Computed values

Crystal & Symmetry & Method & Refractive index n & Birefringence \\
\hline
monoclinic ZrMoO$_{5}$ & C2/c, No. 15 & HSE06, of the electrons alone, at long wavelengths & 1.826 & 0.149 \\
Ca5Al6O14 & Cmc21 & r2SCAN, of the electrons alone, at long wavelengths & 1.708 & 0.006 \\
tetragonal FeVSbO$_{6}$ & P4$_{2}$nm, No. 102 & HSE06, on the structure from r2SCAN, of the electrons alone, at long wavelengths & 2.334 & 0.115 \\
orthorhombic Sr$_{2}$Ga$_{6}$O$_{11}$ & Pnnm, No. 58 & r2SCAN, of the electrons alone, at long wavelengths & 1.841 & 0.029 \\
tetragonal spinel CuCr$_{2}$O$_{4}$ & - & HSE06, of the electrons alone, at long wavelengths & 2.266 & 0.066 \\